## CaCuZnSn2 (space group I-4m2)
r²SCAN results
real permittivity ε′ at 633 nm: 3.7
imaginary part of the relative permittivity at 633 nm: 17

## Li4OsO5 (space group I4/m)
r²SCAN results
cell volume per atom: 8.6 Å³ per atom

## Pu2Pt (space group Pnma)
r²SCAN results
⟨V_Bader⟩(Pu): 23.8 Å^3
⟨V_Bader⟩(Pt): 28.9 Å^3

## Mg4NiPd (space group P4/mmm)
r²SCAN results
3d-projected local density of states at the Fermi level per eV per nickel atom: 0.65
4d-projected local density of states at the Fermi level per eV per palladium atom: 0.15

## Rb4RhO5 (space group I4)
r²SCAN results
net magnetic moment μ: 0.00 μ_B/atom

## BiRhO3 (space group C2/m)
r²SCAN results
formation energy from the elements: -1.06 eV atom⁻¹

## Sc2IrSi (space group Amm2), Mössbauer signal from 193Ir nuclei
r²SCAN results
isomer shift at Ir nuclei with respect to a metallic Ir absorber: 1.93 mm/s

## La6GeAs2Se3 (space group C2/m)
r²SCAN+rVV10 results
lightness (L*): 58
colour parameter a*: -3
CIELAB b* (+ yellow, − blue): -6
C* (CIELAB color): 7

## Sc2Pt3In2 (space group C2/m)
r²SCAN results
N(EF) with SOC: 0.50 per eV per atom

## Sr2AuIn2 (space group Amm2)
r²SCAN results
4d-projected local density of states at the Fermi level per eV per strontium atom: 0.37
5d-projected local density of states at the Fermi level per eV per gold atom: 0.061
5s-projected local density of states at the Fermi level per eV per indium atom: 0.030
5p-projected local density of states at the Fermi level per eV per indium atom: 0.62

## ZrTi5Nb2 (space group Fmm2)
r²SCAN results
⟨V_Bader⟩(Zr): 19.6 Å^3
⟨V_Bader⟩(Ti): 15.0 Å^3
⟨V_Bader⟩(Nb): 26.0 Å^3

## TlCoInF6 (space group C2/m)
r²SCAN+U results
E_hull: 30 meV atom⁻¹
theoretical density: 5.18 g/cm3
formation energy with SOC: -2.446 eV atom⁻¹

## ScZr2TaO (space group P4/mmm)
r²SCAN results
optical absorption per unit volume of a small spherical particle in water between 400 and 700 nm: 16 μm²/μm³
optical absorption per unit volume of a small spherical particle in water between 700 and 1350 nm: 4.6 μm²/μm³

## Cs2Ni3RhF12 (space group R-3m)
r²SCAN+U results
net magnetic moment μ: 0.28 μ_B/atom

## C5H9N3O (space group P21/c)
HSE results
theoretical lowest direct bandgap: 5.48 eV
theoretical electronic band gap Eg with SOC included: 5.48 eV

## La2Rh3ZnP4 (space group P-4m2)
r²SCAN results
optical reflectivity R at 450 nm: 40 %
optical reflectivity R at 550 nm: 39 %
optical reflectivity R at 633 nm: 43 %
optical reflectivity R at 650 nm: 43 %